LaMnSbO6 (space group P312), under biaxial strain of +2% in the (0001) plane
functional: PBEsol
perpendicular strain ε_⊥ along the (0001) normal: -2.194 %

TiW2AlC2 (space group P63/mmc), under biaxial strain of -1.5% in the (0001) plane
functional: r2SCAN
perpendicular strain ε_⊥ along the (0001) normal: 1.069 %

In5Ga3Te4Se4 (space group P3m1), under biaxial strain of -1% in the (0001) plane
functional: HSE06+D3
perpendicular strain ε_⊥ along the (0001) normal: 1.509 %

NiSbSn (space group R-3m), under biaxial strain of -0.5% in the (0001) plane
functional: r2SCAN
perpendicular strain ε_⊥ along the (0001) normal: 0.950 %

Cr2Co3Sn2 (space group R3m), under biaxial strain of +2% in the (0001) plane
functional: PBEsol
perpendicular strain ε_⊥ along the (0001) normal: -1.470 %

HfN (space group P-62m), under biaxial strain of +1.5% in the (0001) plane
functional: r2SCAN
perpendicular strain ε_⊥ along the (0001) normal: -0.686 %

Pb7S3Se3Te (space group R3m), under biaxial strain of -1% in the (0001) plane
functional: r2SCAN
perpendicular strain ε_⊥ along the (0001) normal: 1.056 %

Mn3Fe2Co2 (space group R3m), -0.5% biaxial strain in the (0001) plane
functional: r2SCAN
perpendicular strain ε_⊥ along the (0001) normal: 0.221 %

TiMoS2Te2 (space group P-6m2), under biaxial strain of +1.5% in the (0001) plane
functional: rev-vdW-DF2
perpendicular strain ε_⊥ along the (0001) normal: -1.011 %

V2MoO6 (space group P-31m), +2.4% biaxial strain in the (0001) plane
functional: r2SCAN
perpendicular strain ε_⊥ along the (0001) normal: -2.624 %

Hf2SnS4Te2 (space group P3m1), under biaxial strain of -1.6% in the (0001) plane
functional: r²SCAN+D3(BJ)
perpendicular strain ε_⊥ along the (0001) normal: 0.803 %

W2V2STe7 (space group P3m1), under biaxial strain of +2% in the (0001) plane
functional: r²SCAN+rVV10
perpendicular strain ε_⊥ along the (0001) normal: -1.005 %